Ti2Pt3 [#63]
functional: PBEsol
DOS within ~0.2 eV of EF: 0.653 states/eV per atom
isotropic shear modulus μ (Hill approximation): 65.65 GPa
E_VRH: 178.5 GPa
Poisson's ratio from the Hill-averaged bulk and shear moduli: 0.359
longitudinal acoustic velocity (polycrystalline average): 4.493 km s⁻¹
polycrystalline shear wave velocity: 2.105 km s⁻¹

Te2As2Se [#166], free-standing 2D crystal, 3L
functional: PBEsol+D3(BJ)
VBM depth below vacuum: 4.77 eV

NbPd6Cu [#123], neutral Cu_Nb, pure-element reservoirs, 32-atom supercell
functional: HSE06
remark: doubtful: it includes the strain energy of another functional's geometry
defect formation enthalpy ΔHf: 2.47 eV

cubic triniobium tin, Sb_Nb, on 1 of 24 sublattice sites
functional: HSE06
DOS within ~0.4 eV of EF: 0.651 states/eV per atom

ZrNbGa [P4/nmm]
functional: PBEsol
DOS within ~0.4 eV of EF: 0.801 states/eV per atom

MoFePtNi [I-4m2]
functional: MACE-MPA-0 (machine-learned potential)
c44: 137.5 GPa
Poisson's ratio from the Hill-averaged bulk and shear moduli: 0.309

CoCu4Al5(1 0 0) surface [#12], thickness t = 15.0 Å
functional: LDA
remark: doubtful: it includes the strain energy of another functional's geometry
E_surf: 1.93 J/m2

AuAg2In [#119]
functional: PET-OMat-S (machine-learned potential)
remark: without LO-TO splitting
ω_max(Γ): 135 1/cm

CoCuAl5 [R3m]
functional: MACE-MPA-0 (machine-learned potential)
isotropic shear modulus μ (Hill approximation): 36.18 GPa
E_VRH: 96.49 GPa
c11: 132.4 GPa
c12: 75.17 GPa
c13: 68.25 GPa
c33: 189.0 GPa

ordered Hf0.5Zr0.5S0.5Se1.5 [#164], neutral S_Se (site 3 of 3), pure-element reservoirs, 48-atom supercell
functional: HSE06+D3(BJ)
remark: doubtful: it includes the strain energy of another functional's geometry
defect formation enthalpy ΔHf: -0.39 eV

TaIrAl [P-62m], (10-10) surface, 12.8 Å film
functional: r²SCAN
E_surf: 2.73 J/m2

Ti4SiC2Sb(11-20) surface [#187], thickness t = 7.8 Å
functional: r2SCAN+SOC
remark: doubtful: it includes the strain energy of another functional's geometry
E_surf: 1.90 J/m2

HfZr5O6 [#189]
functional: PBEsol
B0: 216 GPa

ScMnFeB2 [#119]
functional: PBEsol
B0: 216 GPa

PdPtSb2(10-10) surface [#164], thickness t = 10.7 Å
functional: PBEsol
remark: doubtful
DOS within ~0.2 eV of EF: 0.500 states/eV per atom

Cu8Al, (100)-oriented film, approximately 8 Å thick, {110} in cubic notation
functional: r²SCAN
remark: doubtful
DOS within ~0.2 eV of EF: 0.279 states/eV per atom